Crystal & Space group & Case & Theory & Result \\
\hline
lanthanum cobalt boride (LaCo2B2) & I4/mmm, no. 139 & -3% biaxial strain parallel to (001), zero out-of-plane strain & PBEsol & resistivity times mean free path, ρλ (along c) 9.528 10⁻¹⁶ Ω m²; energy relative to the unstrained cell 30.89 meV/atom; mean in-plane stress, positive in tension -13.50 GPa \\
intermetallic Zr2CoNi & P21/m, no. 11 & (001) biaxial strain, ε = -0.5% & PBEsol & lowest optical phonon at the zone centre (negative if imaginary) 92.42 cm⁻¹ \\